Simulation summary

Task: estimate the r²SCAN result for Eu2Au2Sn5 (P21/m).
Answer: calculated band gap 0.0 eV

Task: estimate the r2SCAN+U result for Li4Fe2O5 (Cmmm, No. 65).
Answer: calculated band gap 2.5 eV